First-principles data

Task: estimate the PBEsol + Boltzmann transport with a constant relaxation time result for Ca5Si3 in No. 140 (at the r2SCAN equilibrium geometry) (remark: the same calculation in r2SCAN missed its lab check on Hall coefficients for a constant mean free path; the structure isn't fully relaxed; the mean Hall coefficient's sign depends on the scattering that is assumed).
Answer: normal Hall coefficient at 295 K (low field along a, negative for n-type conduction) -54.3 ×10⁻¹⁰ m³/C, low-field ordinary RH (295 K, H ∥ c) -107 ×10⁻¹⁰ m³/C and direction-averaged ordinary low-field Hall coefficient RH at 295 K (negative for electrons) -71.9 ×10⁻¹⁰ m³/C

Q: What does HSE06 + Boltzmann transport with a constant relaxation time give for SrCd2Ge2 in No. 139 (at the r2SCAN equilibrium geometry) (remark: the same calculation in r2SCAN missed its lab check on Hall coefficients for a constant mean free path; the mean Hall coefficient's sign depends on the scattering that is assumed)?
A: The normal Hall coefficient at 295 K (low field along a, negative for n-type conduction) is 9.43 ×10⁻¹⁰ m³/C, the low-field ordinary RH (295 K, H ∥ c) is 4.59 ×10⁻¹⁰ m³/C and the direction-averaged ordinary low-field Hall coefficient RH at 295 K (negative for electrons) is 7.81 ×10⁻¹⁰ m³/C.

Task: estimate the r²SCAN + Boltzmann transport with a constant relaxation time result for ZrCuSi in No. 62 (r2SCAN cell and atomic positions, with c > a > b) (remark: this method missed its lab check on Hall coefficients for a constant mean free path).
Answer: normal Hall coefficient at 295 K (low field along a, negative for n-type conduction) 3.65 ×10⁻¹⁰ m³/C, ordinary Hall coefficient R0 at 295 K in a weak field parallel to b (negative for electron-like carriers) 4.21 ×10⁻¹⁰ m³/C, low-field ordinary RH (295 K, H ∥ c) 2.70 ×10⁻¹⁰ m³/C and direction-averaged ordinary low-field Hall coefficient RH at 295 K (negative for electrons) 3.52 ×10⁻¹⁰ m³/C

Task: estimate the LAK + Boltzmann transport with a constant relaxation time result for C15 ScIr2 in No. 227 (at the r2SCAN equilibrium geometry) (remark: the same calculation in r2SCAN missed its lab check on Hall coefficients for a constant mean free path; the lattice has imaginary phonons at 295 K in one or more functionals; the mean Hall coefficient's sign depends on the scattering that is assumed).
Answer: low-field ordinary Hall constant at 295 K (positive if hole-like) -6.72 ×10⁻¹⁰ m³/C